DFT results

alpha-tin(II) sulfide (space group Pnma), (010) slab, 8.1 Å film by HSE06 => IP 5.46 eV [experimental value: SnS (Pnma): ionisation energy = 4.71 eV (single crystal, 300 K, XPS)]
chalcopyrite magnesium silicon nitride, (110) slab, 4.9 Å film by TPSS => IP 4.99 eV
GeSe₆Sn₂ (space group C2/m), two-dimensional structure, 1 layer by PBE+D3(BJ) => IP 5.77 eV
Hf3TiO8 (space group Immm), (001) surface, 10.0 Å film by PBEsol => IP 7.06 eV